DFT results

[DFT-r2SCAN] Fe4GeAs3 (R3), non-spin-polarized: cell volume per atom = 13 Å3/atom
[r2SCAN+D4] GaSe2 (P-1): formation enthalpy = -0.5 eV per atom
[Boltzmann equation in r2SCAN] silver(III) oxide (Fdd2): wave-like tunneling fraction of the lattice thermal conductivity at 300 K from the Boltzmann transport equation with r2SCAN = 1.60 %, max/min LTC anisotropy at 300 K (DFT-r2SCAN + BTE) = 2.58, smallest principal value of the lattice thermal conductivity tensor at 300 K from the Boltzmann transport equation with r²SCAN = 12.99 W/m-K, r2SCAN Boltzmann-equation mean phonon linewidth relative to frequency at 300 K = 0.54 %, orientation-averaged phonon thermal conductivity at 300 K from r²SCAN Boltzmann transport calculations = 23.59 W/m-K, isotropically averaged lattice contribution to the thermal conductivity for a crystallite size of 50 nm at 300 K (DFT, r2SCAN) = 8.7 W/m-K
[Boltzmann equation in r2SCAN, with V's mass set to 92.9] GdVO4 (I41/a), temperature: 300, mass of: V, mass: 92.9: average frequency-normalised phonon broadening at 300 K from Boltzmann transport in r2SCAN with a modified mass for one element = 1.66 %, coherence fraction κC/(κP + κC) at 300 K from r2SCAN BTE calculations with one element's mass modified = 4.68 %, four-phonon scattering fraction for heat-carrying modes at 300 K from the Boltzmann transport equation with r2SCAN and an altered atomic mass for one element = 3.0 %, mean free path Λ50 at which the normalized cumulative κ_lat reaches 0.5 (r²SCAN BTE, one element's mass modified, T = 300 K) = 31.0 nm
[r2SCAN+rVV10] Bi2CrTi4 (I4/mcm): shear modulus G = 52 GPa, elastic modulus = 128 GPa
[DFT-r2SCAN] Ga3AgP2Se2 (P-4m2): formation enthalpy = -0.5 eV per atom
[Boltzmann equation in r2SCAN, with Sb's mass set to 74.9] Ga8SbAs7 (F-43m), temperature: 300, mass of: Sb, mass: 74.9: directionally averaged κL at 300 K from the r2SCAN phonon BTE with one element's mass altered = 29.80 W/m-K, lattice thermal conductivity along the most conductive direction at 300 K (BTE, r2SCAN, atomic mass of one element changed) = 29.80 W/m-K, lowest directional κL at 300 K (r2SCAN, phonon BTE, mass of one element altered) = 29.80 W/m-K, κ_lat anisotropy ratio (max/min) at 300 K from the r2SCAN phonon BTE with mass substitution on a single element = 1.00, mean phonon thermal conductivity of the isotopically pure crystal at 300 K from the Boltzmann transport equation in r2SCAN, with the mass of one element altered = 30.47 W/m-K, average frequency-normalised phonon broadening at 300 K from Boltzmann transport in r2SCAN with a modified mass for one element = 0.49 %
[a model fitted to full electron-phonon transport (PBEsol, on bands fitted to HSE06's)] CaK2P2O6 (C2/m): highest direction-averaged electron power factor (PF), modelled by a fit to full matrix elements = 1.5 μW/(cm K²)
[r2SCAN+rVV10] YRhIn2 (Cmcm), no spin: ρ_calc = 8.19 g/cm3, crystal binding energy relative to isolated atoms = 4.60 eV per atom, N(EF) = 0.546 per eV per atom
[r2SCAN+D4] titanium trisulfide (201) (P2_1/m): surface energy σ = 0.3 J/m²
[DFT-r2SCAN] chalcopyrite CdSiAs2 (I-42d): r2SCAN λep at a hole doping of 0.05 h⁺/atom = 0.391, r2SCAN ωln for hole doping of 0.05 per atom = 15.4 meV, Tc (anisotropic, r2SCAN, 0.05 holes/atom) = 0.6 K, r2SCAN superconducting transition temperature at a doping of 0.05 holes per atom = 0.5 K
[DFT-r2SCAN] MgRhSb (F-43m): degree of current spin polarization (negative when minority-spin dominated) = 0.00 %, min. plasma freq. over all directions = 6.72 eV, maximum plasma frequency over all directions = 6.72 eV, bulk resistivity times mean free path, ρ0λ = 8.8 10⁻¹⁶ Ω m², best-axis ρλ product = 8.8 10⁻¹⁶ Ω m², highest ρλ among the transport axes = 8.8 10⁻¹⁶ Ω m²
[DFT-r2SCAN] Rh7Cr3 (110) (C2/m): surface energy σ = 2.6 J/m²
[G0W0 with spin-orbit coupling] LaAgF4 (P-6): calculated band gap = 6.1 eV
[vdW-DF3-opt2] NiAs-type scandium monotelluride: cell volume per atom = 25 Å3/atom
[DFT-r2SCAN] Nb2Ba4O9 (P321): bulk modulus B = 80 GPa